GeHf2O6 (C2) | AM05 | hole effective mass m_h* harmonically averaged over directions: 4.232 m0
CdP2SnS6 (R-3), 100% unlike-species pairs, R-3 ordering | LDA | hole effective mass m_h* harmonically averaged over directions: 1.063 m0
Li2NbBiO6 (R-3), +3% uniaxial strain along [0001] | PBE | hole effective mass m_h* harmonically averaged over directions: 2.317 m0
SnSi7C8 (Cm), +1.5% shear strain between [001] and [010] | PBEsol | hole effective mass m_h* harmonically averaged over directions: 0.688 m0 | ΔE vs. the undeformed cell: 1.277 meV atom⁻¹ | shear stress τ: 2.493 GPa
tantalum niobium oxide TaNbO5 (Pmn21) | LDA | hole effective mass m_h* harmonically averaged over directions: 2.153 m0
NbSe2Br2 (C2/m) | LDA | hole effective mass m_h* harmonically averaged over directions: 1.636 m0
Cd2Sc2InGaO8 (C2/m), (010)-plane biaxial strain: -2% | rev-vdW-DF2 | hole effective mass m_h* harmonically averaged over directions: 1.452 m0
tin magnesium sulfide SnMgS2 (P-6m2) | LDA (remark: doubtful) | hole effective mass m_h* harmonically averaged over directions: 0.483 m0
hafnium zirconium sulfide HfZr3S8 (P-4m2) | PBE | hole effective mass m_h* harmonically averaged over directions: 0.392 m0
lead bismuth titanium oxide PbBi2TiO6 (R32), at p = 6 GPa | mBJ | hole effective mass m_h* harmonically averaged over directions: 0.732 m0
Mo4SSe6Te (Pm) | GFN1-xTB (tight binding) (remark: doubtful: it relaxed to a cell whose proportions differ from the given one's by over 8%) | hole effective mass m_h* harmonically averaged over directions: 1.103 m0 | G_VRH: 24.40 GPa | Young's modulus (Voigt–Reuss–Hill average): 62.88 GPa | Poisson's ratio (Voigt–Reuss–Hill average): 0.288
scandium aluminum gallium nitride Sc2AlGa2N5 (R3m) | LAK | hole effective mass m_h* harmonically averaged over directions: 0.776 m0
scandium indium gallium nitride Sc2InGaN4 (P3m1), keeping the Sc2InAlN4 lattice | PBEsol | hole effective mass m_h* harmonically averaged over directions: 0.632 m0
CaMgAsI (Pmm2) | TASK (remark: doubtful) | hole effective mass m_h* harmonically averaged over directions: 2.041 m0
Ag2CO3 (silver carbonate) (C2/m), keeping the Na2CO3 lattice | RPBE | hole effective mass m_h* harmonically averaged over directions: 1.732 m0
B3P2As (I-4m2), +1% strain along [100], no Poisson relaxation | r2SCAN+D3(BJ) | hole effective mass m_h* harmonically averaged over directions: 0.251 m0 | ΔE vs. the undeformed cell: 1.286 meV atom⁻¹ | uniaxial stress (+ tensile, − compressive): 3.851 GPa